Computed values

compound  space group  method  remark  result
ordered Mg0.25Hg0.75Se0.75Te0.25  P3m1  PBEsol  doubtful: it includes the strain energy of another functional's geometry  formation energy -0.46 eV per atom
Ag1 Ga1 Pd1 Zn1  F-43m  r2SCAN  -  theoretical band gap 0.00 eV